BEEF-vdW predicts that vanadium replacing Se in β-InSe (site fraction 1/16) (remark: doubtful) has a substitutional energy of 4.00 eV.

DFT-PBEsol gives Eu replacing La in NaLaS2O8 [P-1, triclinic] (site fraction 1/4) a substitutional energy of 1.97 eV.

DFT-r2SCAN predicts that Sn replacing Bi in Nb3Bi [Pm-3n, cubic] (site fraction 1/8) has an a of 5.346 Å, a mean distance between the dopant and its 12 nearest neighbours of 2.963 Å and a relative change in mean atomic volume of -0.304 %.

DFT-r2SCAN predicts that a neutral Ca vacancy (site 1 of 3) in Ca3Y [P4/nmm] (32-atom cell) has a mean radial displacement of the defect's first coordination shell (positive outward) of -0.007 Å and a maximum atomic displacement in the host lattice of 0.041 Å.

DFT-r2SCAN predicts that a neutral native Ge interstitial in Ge7Si [Pm, monoclinic] (64-atom supercell) has a maximum atomic displacement in the host lattice of 0.141 Å.

DFT-r2SCAN predicts that the HfZrRuRh (110) surface [F-43m, cubic] (film thickness 9.1 Å) has an average nearest-neighbour interatomic distance of 2.723 Å, a film thickness measured between the outermost atomic centers of 7.095 Å and a minimum nearest-neighbour distance of 2.619 Å.

WC gives the LuPO4 (001) surface [I41/a, tetragonal] (film thickness 5.5 Å) an ionisation energy of 7.14 eV.

TASK gives V substituting for Mo in Rb2MoO2S2 [C2/c] (1 in 4) a cell spin magnetic moment of 1.004 Bohr magnetons and a maximum atom-resolved spin moment of 0.330 Bohr magnetons.